First-principles data

[PBE0-D3(BJ)//ωB97X-D3(BJ)] gas-phase ion-pair formation e⁻ + EtPO3H2 → CH3CH2P(O)OH⁺ + OH⁻ + e⁻, parent molecule: ethylphosphonic acid (remark: not checked against measurements): thermochemical threshold energy at 0 K = 10.77 eV